DFT results

Li4Fe7O12 (C2/m) was studied in r²SCAN+U, where its gain of the lowest order found, collinear or not, over the try's own equals 2.3 meV per magnetic atom, its gain of a non-collinear order with the crystal held equals 2.2 meV per magnetic atom, its angle between the nearest spins that lie on no one line equals 75 °, its gain of a non-collinear order over the lowest collinear one equals 2.3 meV per magnetic atom, its gain of a non-coplanar order over the lowest flat or collinear one equals 0.0 meV per magnetic atom and its lead of the lowest order, collinear or not, over parallel spins equals 42 meV per magnetic atom.